{"compound": "Ta4Sr2PbBa5O18", "space_group": "No. 174", "method": "PBEsol", "remark": "doubtful: the cell and its end members may not have kept one structure", "energy of mixing from Ba3SrTa2O9 and Pb3SrTa2O9 in the P63/m structure [meV/atom]": 8.152}
{"compound": "Hg4STe3", "space_group": "No. 160", "method": "Stillinger-Weber (force field)", "elastic constant C44 [GPa]": 14.26, "Poisson's ratio (Hill average)": 0.349, "longitudinal speed of sound in a polycrystal [km/s]": 2.915, "transverse speed of sound in a polycrystal [km/s]": 1.402, "elastic Debye temperature [K]": 149.0}
{"compound": "KO2F2", "space_group": "C2/m", "method": "PBEsol+D3(BJ)", "density of states within about 0.2 eV of the Fermi level [states/eV per atom]": 0.633}
{"compound": "ScPdAuZn", "space_group": "F-43m", "method": "PBEsol", "remark": "without LO-TO splitting", "highest zone-center phonon [cm⁻¹]": 230}
{"compound": "SrPt2Ag3", "space_group": "P6/mmm", "method": "BEEF-vdW", "volume [Å³ per atom]": 21.4}
{"compound": "ZnHgMg2Te2S2", "space_group": "No. 42", "method": "vdW-DF2", "calculated band gap [eV]": 0.56}
{"compound": "Mg4ZnSe2Te3", "space_group": "R3m", "method": "PET-OMat-S (machine-learned potential)", "lowest optical phonon at the zone centre (negative if imaginary) [cm⁻¹]": 26.12}
{"compound": "V5ZrC6", "space_group": "No. 123", "method": "r2SCAN", "volume [Å³ per atom]": 9.7}
{"compound": "TaYGe", "space_group": "No. 129", "method": "HSE06", "volume [Å³ per atom]": 21.1}
{"compound": "Mo5W", "space_group": "Cmmm", "method": "PET-OMat-S (machine-learned potential)", "volume [Å³ per atom]": 15.9}
{"compound": "Sn2HgMgAs3P", "space_group": "No. 1", "method": "PET-OMAD-S+D3(BJ) (machine-learned potential)", "lowest optical phonon at the zone centre (negative if imaginary) [cm⁻¹]": 32.93}
{"compound": "Ba3SiSe5", "space_group": "No. 140", "method": "PBEsol", "lowest optical phonon at the zone centre (negative if imaginary) [cm⁻¹]": 39.44}
{"compound": "MoTiSi4", "space_group": "No. 22", "method": "BEEF-vdW", "formation energy [eV per atom]": -0.48}
{"compound": "AlGa2InAs4", "space_group": "No. 38", "system": "under uniaxial strain of -3% in the [100] direction", "method": "HSE06", "remark": "without LO-TO splitting", "highest zone-center phonon [cm⁻¹]": 363}
{"compound": "Fe7Mn2", "space_group": "No. 162", "method": "PBEsol", "remark": "not the ground state; doubtful", "bulk modulus [GPa]": 319}
{"compound": "AlCuSiSe4", "space_group": "No. 82", "method": "PBEsol", "lowest optical phonon at the zone centre (negative if imaginary) [cm⁻¹]": 71.73, "mean electronic relative permittivity": 7.842, "mean lattice thermal conductivity at 300 K [W/(m K)]": 6.200, "lattice thermal conductivity across the c axis at 300 K [W/(m K)]": 5.434, "lattice thermal conductivity along the c axis at 300 K [W/(m K)]": 7.732, "mean lattice thermal conductivity at 300 K with a single isotope of each element [W/(m K)]": 6.325}
{"compound": "Li4Cs2Br5Cl", "space_group": "No. 121", "method": "r2SCAN0", "calculated smallest direct gap [eV]": 6.931}
{"compound": "PbNi2Pt", "space_group": "No. 119", "method": "r2SCAN", "volume [Å³ per atom]": 14.7}
{"compound": "CsNO3", "space_group": "No. 160", "method": "LDA", "remark": "doubtful: it includes the strain energy of another functional's geometry", "formation energy [eV per atom]": -1.31, "measured": "CsNO3 (P31): formation enthalpy -506 kJ/mol, or -1.049 eV/atom (298 K)"}
{"compound": "In5Ga2As3Bi4", "space_group": "No. 160", "system": "with the lattice vectors of In5Ga2As3Sb4", "method": "PBEsol", "density of states within about 0.4 eV of the Fermi level [states/eV per atom]": 0.129}
{"compound": "In2Zn2FePdTi2", "space_group": "No. 115", "method": "PET-OMat-S (machine-learned potential)", "shear modulus (Hill average) [GPa]": 30.13, "Young's modulus (Hill average) [GPa]": 83.06, "elastic constant C11 [GPa]": 180.1, "elastic constant C12 [GPa]": 54.11, "elastic constant C13 [GPa]": 107.8, "elastic constant C33 [GPa]": 126.8}
{"compound": "NaSe", "space_group": "R3m", "method": "r2SCAN", "calculated smallest direct gap [eV]": 0.722}
{"compound": "Nb4Ru", "space_group": "Fmmm", "method": "PBEsol", "elastic Debye temperature [K]": 317.1, "measured": "Nb0.8Ru0.2 (alloy, Im-3m): Debye temperature 330 K"}
{"compound": "CdZn2S2Te", "space_group": "Imm2", "method": "PBEsol", "volume [Å³ per atom]": 23.6}
{"compound": "LaAu2Pt3", "space_group": "Cmmm", "method": "PBEsol", "bulk modulus [GPa]": 168}
{"compound": "Sn2Pb3S2Te3", "space_group": "Cm", "method": "PET-MAD-S 1.6 (machine-learned potential)", "bulk modulus [GPa]": 27}
{"compound": "ZnSiSe3", "space_group": "R-3", "method": "rVV10", "bulk modulus [GPa]": 43}
{"compound": "ZnNi3C", "space_group": "No. 221", "system": "(001) in-plane biaxial strain of +1.6%, no out-of-plane cell relaxation", "method": "CHGNet 0.3.0 (machine-learned potential)", "lowest optical phonon at the zone centre (negative if imaginary) [cm⁻¹]": -32.22}
{"compound": "SnZn2Zr2", "space_group": "No. 65", "method": "PET-OMat-S (machine-learned potential)", "remark": "without LO-TO splitting", "highest zone-center phonon [cm⁻¹]": 240}
{"compound": "GaInZn2Sr", "space_group": "No. 107", "method": "PET-MAD-S 1.6 (machine-learned potential)", "remark": "without LO-TO splitting", "highest zone-center phonon [cm⁻¹]": 174}
{"compound": "BaAs2B2O7", "space_group": "No. 155", "method": "r2SCAN+D3(BJ)-ATM", "remark": "doubtful: it includes the strain energy of another functional's geometry", "formation energy [eV per atom]": -2.31}
{"compound": "CdGeP2", "space_group": "No. 122", "system": "with the lattice vectors of CdGeAs2", "method": "LDA", "lowest optical phonon at the zone centre (negative if imaginary) [cm⁻¹]": 67.91}